{"formula": "monoclinic HfO2", "sg": "P21/c", "case": "Cr on Hf's site, charge -1, 3 unpaired electrons, no free-carrier scattering, 1e20 defects/cm³, 300 K, relaxation-time approximation", "xc": "r2SCAN + T-matrix and Boltzmann transport", "remark": "this method missed its lab check on dopants that give free carriers; the defect's scattering is probably a little low; leaves out scattering by the defect's spin or reorientation; the host's anharmonic force constants fit less well than usual", "phonon frequency f_50 at 50% of the accumulated κph [THz]": 2.2, "Λph at 50% cumulative κph [nm]": 43}